Calculated properties

Calculations on Ti8Co7Ir in I4/mmm with r2SCAN yield an atomic volume of 13.6 Å³/atom.
Calculations on the (1 0 0) surface of BiInSe3 in Pnma (9.8 Å slab) with LDA yield an E_vac − E_CBM of 5.28 eV.
Calculations on the (1 1 0) surface of MnRuNiAl in F-43m (8.2 Å slab) with r2SCAN yield a DOS within ~0.2 eV of E_F of 0.629 states/eV per atom, a spin polarization near E_F of 26.34 % and a highest spin magnetic moment among all atomic sites of 3.933 Bohr magnetons.
With LDA, we obtain for the S_Pt⁰ defect (site 4 of 5) in Pt5S4Se5Te in P3m1 (45-atom cell, μ_i = μ_i(pure element)) (remark: doubtful: it includes the strain energy of another functional's geometry) a ΔE_f of 1.05 eV.